Computed values

O-site F dopant in a-InGaZnO4 (270 K/ps quench), O site originally coordinated by two Ga at 1.90 and 2.04 Å and two In at 2.12 and 2.30 Å by HSE06 (relaxed in HSE06) (remark: a learned potential made the glass; not checked against measurements; one site in one model) -> V_O filling energy per ½F2 (charge 0 vacant, +1 occupied, εF at the CBM, negative if energy is released) -4.57 eV, V_O filling energy per ½F2 (charge +2 vacant, +1 occupied, εF at the CBM, negative if energy is released) -3.53 eV